Computed values

Q: What does r2SCAN meta-GGA give for tetragonal BaSe₃ (P4̄2₁m, tetragonal)?
A: The total magnetic moment per atom is 0.00 Bohr magnetons per atom.

Task: estimate the r2SCAN meta-GGA result for cubic In₄NSb₃ (P4̄3m, cubic).
Answer: ΔHf 0.01 eV atom⁻¹

Task: estimate the DD-r2SCANH with spin-orbit coupling result for monoclinic AgCd₂GaS₂Se₂ (Cm, monoclinic).
Answer: computed band gap Eg 1.21 eV

Task: estimate the r2SCAN meta-GGA result for cubic InOSr₃(211) (Pm3̄m, cubic).
Answer: surface energy 0.68 J/m^2

Task: estimate the r2SCAN meta-GGA result for Hf3Al3C (Fd-3m).
Answer: volumetric mass density 9.10 g cm⁻³, signed distance to the hull of all other phases (positive above) 84 meV atom⁻¹, atomization energy per atom 5.94 eV atom⁻¹ and density of states at the Fermi level 0.66 per eV per atom

Task: estimate the HSE06 hybrid DFT result for rhombohedral Ag₂Ca₃Cl₈ (R3̄m, rhombohedral).
Answer: computed band gap Eg 4.77 eV

Task: estimate the r2SCAN meta-GGA result for cubic In₂Pd (Fm3̄m, cubic).
Answer: total magnetic moment per atom 0.00 Bohr magnetons per atom

Task: estimate the r2SCAN meta-GGA result for orthorhombic C₄Ta₃Ti(201) (Cmmm, orthorhombic).
Answer: surface energy 1.78 J/m^2

Task: estimate the r2SCAN meta-GGA result for hcp Mg (non-spin-polarized).
Answer: ΔHf 0.00 eV atom⁻¹

Q: What does r2SCAN meta-GGA give for tetragonal Nb₅₄O (P4/mmm, tetragonal) (non-spin-polarized)?
A: The volumetric mass density is 8.52 g cm⁻³, the atomization energy per atom is 6.42 eV atom⁻¹ and the density of states at the Fermi level is 1.317 per eV per atom.

Q: What does RPBE give for the (114) surface of TiRu4Al3 (I4/mmm)?
A: The surface energy is 2.12 J/m^2.

Q: What does r2SCAN+rVV10 give for rhombohedral As₂Pb₃ (R3̄m, rhombohedral)?
A: The exfoliation energy normalised by in-plane area is 35.55 meV/Å^2.

Task: estimate the HSE06 hybrid DFT result for tetragonal Al₂Te₄Zn (I4̄2m, tetragonal).
Answer: computed smallest direct gap 2.27 eV and bandgap calculated with spin–orbit coupling (SOC) 1.92 eV

Task: estimate the r2SCAN meta-GGA result for tetragonal GaPtZr₄(111) (I422, tetragonal).
Answer: surface energy 1.86 J/m^2

Q: What does r2SCAN+U give for triclinic O₃₂SnSr₁₆V₇ (P1̄, triclinic)?
A: The atomic volume is 13.4 Å^3/atom.

Task: estimate the r2SCAN+rVV10 result for tetragonal O₂Tl₃Y₆ (I4/mmm, tetragonal).
Answer: bulk modulus B0 77 GPa